Simulation summary

PET-MAD-S 1.6 (machine-learned potential) gives a neutral La-on-Al antisite (5-fold site) in La2Ag4ZnAl3 [C222] (30-atom cell, from the pure elements) a formation energy E_f of 1.69 eV.

N12 gives a neutral N vacancy defect (site 2 of 4) in Hf₄Zr₃N₇ [#12] (42-atom cell, from the pure elements) (remark: doubtful: it includes the strain energy of another functional's geometry) a formation energy E_f of 2.94 eV.

r2SCAN-L predicts that a neutral Ag vacancy defect in Ta₂AgAl₃ [#194] (36-atom cell, from the pure elements) (remark: doubtful: it includes the strain energy of another functional's geometry) has a formation energy E_f of 0.43 eV.

optB88-vdW predicts that a neutral K vacancy defect (site 2 of 2) in K₂NaTlI₄ [#10] (32-atom cell, from the pure elements) (remark: doubtful: it includes the strain energy of another functional's geometry) has a formation energy E_f of 4.39 eV.